DFT results

compound  space group  system  method  result
Sc₂AgSn  Fm3̄m  -  SCAN  density of states within about 0.2 eV of the Fermi level 0.967 states/eV per atom; mean Fermi velocity 2.169 10⁵ m/s
WPt₅  P6̄2m  at 6 GPa  GGA-PBEsol  density of states within about 0.2 eV of the Fermi level 1.057 states/eV per atom
NbCoIrSi2  I-4m2  -  TM  density of states within about 0.2 eV of the Fermi level 0.431 states/eV per atom
CrB-type YGe  -  +0.8% biaxial strain parallel to (001)  GGA-PBEsol  density of states within about 0.2 eV of the Fermi level 0.485 states/eV per atom; mean Fermi velocity 4.670 10⁵ m/s; energy relative to the unstrained cell 1.534 meV/atom; mean in-plane stress, positive in tension 1.424 GPa
LaRu₂GeP  I4mm  constrained to the SrRu₂GeP lattice  DFT-LDA  density of states within about 0.2 eV of the Fermi level 0.463 states/eV per atom
MnFePtGa  F4̄3m  constrained to the MnFeNiGa lattice  TM  density of states within about 0.2 eV of the Fermi level 0.511 states/eV per atom; mean Fermi velocity 2.060 10⁵ m/s; spin polarisation near the Fermi level 84.62 %; largest spin moment on one atom 2.804 μB
gamma-TiAl  P4/mmm  [001]–[110] shear strain: +3.6%  OFR2  density of states within about 0.2 eV of the Fermi level 0.854 states/eV per atom; mean Fermi velocity 3.823 10⁵ m/s; energy relative to the unstrained cell 7.981 meV/atom; shear stress 4.444 GPa
Ag₂HfAs₂  P3̄m1  -  GGA-PBEsol  density of states within about 0.2 eV of the Fermi level 0.148 states/eV per atom